- LiCl(100)/CaZnF$_4$(001) heterojunction: r2SCAN+rVV10 with HSE06 band edges valence band offset ΔE$_v$ (positive if lower in CaZnF$_4$) 2.11 eV, conduction band offset ΔE$_c$ (positive if lower in CaZnF$_4$) 2.18 eV
- ZnTe(110)/Cu$_2$O(110) heterojunction: r2SCAN+rVV10 with HSE06 band edges valence band offset ΔE$_v$ (positive if lower in Cu$_2$O) 0.0411 eV, conduction band offset ΔE$_c$ (positive if lower in Cu$_2$O) 0.123 eV
- R-3m KLaO2(10-14) on P-3m1 La2O3(01-11): r2SCAN+rVV10 with HSE06 band edges valence band offset ΔE$_v$ (positive if lower in La$_2$O$_3$) 0.140 eV, conduction band offset ΔE$_c$ (positive if lower in La$_2$O$_3$) -0.00424 eV
- Ge(110)/AlAs(110) heterojunction: r2SCAN+rVV10 with HSE06 band edges valence band offset ΔE$_v$ (positive if lower in AlAs) 1.30 eV, conduction band offset ΔE$_c$ (positive if lower in AlAs) -0.0115 eV; vs lab value: the interface of Ge with AlAs: valence band offset = 0.95 eV (in size, photoemission), conduction band offset = 0.67 eV (AlAs's edge is the higher, average over several interfaces, amorphous or crystalline Ge, photoemission)
- LiZnP(110)/BaSnO$_3$(100) heterojunction, fit 2: r2SCAN+rVV10 with HSE06 band edges valence band offset ΔE$_v$ (positive if lower in BaSnO$_3$) 2.85 eV, conduction band offset ΔE$_c$ (positive if lower in BaSnO$_3$) 2.12 eV
- Ca$_3$WO$_6$(10$\bar{1}$)/ZnCr$_2$O$_4$(110) heterojunction: r2SCAN+rVV10 with HSE06 band edges valence band offset ΔE$_v$ (positive if lower in ZnCr$_2$O$_4$) -1.39 eV, conduction band offset ΔE$_c$ (positive if lower in ZnCr$_2$O$_4$) -1.02 eV
- NaCl(110)/GdTaO$_4$(001) heterojunction: r2SCAN+rVV10 with HSE06 band edges (remark: 4f levels left out) valence band offset ΔE$_v$ (positive if lower in GdTaO$_4$) -0.120 eV, conduction band offset ΔE$_c$ (positive if lower in GdTaO$_4$) 0.963 eV
- TmOI(001)/Si(100) heterojunction: r2SCAN+rVV10 with HSE06 band edges (remark: 4f levels left out) valence band offset ΔE$_v$ (positive if lower in Si) -1.32 eV, conduction band offset ΔE$_c$ (positive if lower in Si) 1.58 eV
- SrTiO$_3$(100)/GaSb(100) heterojunction: r2SCAN+rVV10 with HSE06 band edges valence band offset ΔE$_v$ (positive if lower in GaSb) -3.43 eV, conduction band offset ΔE$_c$ (positive if lower in GaSb) -0.711 eV
- cubic HfO$_2$(111)/BeSe(111)A heterojunction, fit 2: r2SCAN+rVV10 with HSE06 band edges valence band offset ΔE$_v$ (positive if lower in BeSe) -2.57 eV, conduction band offset ΔE$_c$ (positive if lower in BeSe) -0.477 eV
- PrOBr(001)/Ge(110) heterojunction, fit 2: r2SCAN+rVV10 with HSE06 band edges (remark: 4f levels left out) valence band offset ΔE$_v$ (positive if lower in Ge) -3.04 eV, conduction band offset ΔE$_c$ (positive if lower in Ge) 1.66 eV
- KYS$_2$(0001)/ThO$_2$(111) heterojunction: r2SCAN+rVV10 with HSE06 band edges valence band offset ΔE$_v$ (positive if lower in ThO$_2$) 4.54 eV, conduction band offset ΔE$_c$ (positive if lower in ThO$_2$) 1.76 eV
- HfO$_2$(011) [Pbca]/hexagonal CuAlO$_2$(11$\bar{2}$0) heterojunction: r2SCAN+rVV10 with HSE06 band edges valence band offset ΔE$_v$ (positive if lower in CuAlO$_2$) -1.68 eV, conduction band offset ΔE$_c$ (positive if lower in CuAlO$_2$) 0.823 eV
- Cu$_2$SiS$_3$(010)/BaSnO$_3$(110) heterojunction: r2SCAN+rVV10 with HSE06 band edges valence band offset ΔE$_v$ (positive if lower in BaSnO$_3$) 2.35 eV, conduction band offset ΔE$_c$ (positive if lower in BaSnO$_3$) 2.28 eV
- P4bm Ba2TiSi2O8(110) on Pmc21 AlInN2(100) [wurtzite (11-20)], fit 2: r2SCAN+rVV10 with HSE06 band edges valence band offset ΔE$_v$ (positive if lower in AlInN$_2$) -1.41 eV, conduction band offset ΔE$_c$ (positive if lower in AlInN$_2$) 1.94 eV
- InGaO$_3$(11$\bar{2}$0)/SrTiO$_3$(110) heterojunction: r2SCAN+rVV10 with HSE06 band edges valence band offset ΔE$_v$ (positive if lower in SrTiO$_3$) -0.694 eV, conduction band offset ΔE$_c$ (positive if lower in SrTiO$_3$) -0.732 eV
- ZnGeAs$_2$(110)/CuInSe$_2$(110) heterojunction: r2SCAN+rVV10 with HSE06 band edges valence band offset ΔE$_v$ (positive if lower in CuInSe$_2$) 0.376 eV, conduction band offset ΔE$_c$ (positive if lower in CuInSe$_2$) 0.656 eV
- ZnGa$_2$Te$_4$(100)/AlAs(110) heterojunction: r2SCAN+rVV10 with HSE06 band edges valence band offset ΔE$_v$ (positive if lower in AlAs) 0.397 eV, conduction band offset ΔE$_c$ (positive if lower in AlAs) -0.0438 eV
- Ca$_4$P$_2$O(101)/Bi$_2$Te$_3$(0001) heterojunction: r2SCAN+rVV10 with HSE06 band edges valence band offset ΔE$_v$ (positive if lower in Bi$_2$Te$_3$) 0.747 eV, conduction band offset ΔE$_c$ (positive if lower in Bi$_2$Te$_3$) 2.52 eV
- MgCO$_3$(10$\bar{1}$4)/FeBO$_3$(10$\bar{1}$4) heterojunction: r2SCAN+rVV10 with HSE06 band edges valence band offset ΔE$_v$ (positive if lower in FeBO$_3$) -0.692 eV, conduction band offset ΔE$_c$ (positive if lower in FeBO$_3$) 2.73 eV
- RbBr(100)/Ge(111) heterojunction: r2SCAN+rVV10 with HSE06 band edges valence band offset ΔE$_v$ (positive if lower in Ge) -3.03 eV, conduction band offset ΔE$_c$ (positive if lower in Ge) 1.66 eV
- film of Cs2PtCl6(100) on Ca4Bi2O(001): r2SCAN+rVV10 with HSE06 band edges valence band offset ΔE$_v$ (positive if lower in Ca$_4$Bi$_2$O) -3.28 eV, conduction band offset ΔE$_c$ (positive if lower in Ca$_4$Bi$_2$O) -1.05 eV
- LaInO$_3$(100)/BaWO$_4$(001) heterojunction: r2SCAN+rVV10 with HSE06 band edges valence band offset ΔE$_v$ (positive if lower in BaWO$_4$) 1.54 eV, conduction band offset ΔE$_c$ (positive if lower in BaWO$_4$) -0.323 eV
- Fm-3m Xe(111) on P-3m1 CaMg2As2(0001): r2SCAN+rVV10 with HSE06 band edges valence band offset ΔE$_v$ (positive if lower in CaMg$_2$As$_2$) -4.88 eV, conduction band offset ΔE$_c$ (positive if lower in CaMg$_2$As$_2$) 0.251 eV